formula, symmetry, system, functional, net magnetic moment μ [μ_B/atom]
rhombohedral lead rhodium fluoride (PbRhF6), #166, -, DFT-PBEsol, 0.12
CoRuAl6, R3m, -, DFT-PBEsol, 0.10
rhombohedral Ba2CoB2O6, #166, "+3.6% biaxial strain parallel to (0001), zero out-of-plane strain", DFT (LDA), 0.27
Eu2H3Cl, P-3m1, +2.4% biaxial strain in the (0001) plane, LDA+U, 2.33
MnS, I-4m2, -, v2-sregTM, 0.00
tetragonal Co-Ru-Ni-Al compound Co2RuNi2Al5, #99, -, AM05+SOC, 0.02
monoclinic sodium holmium oxide (NaHoO2), #12, "P2/m site ordering, fraction of unlike pairs = 50%", DFT-HSE06, 1.00
tetragonal Rh-Co compound Rh2Co3, #139, -, MVS, 1.47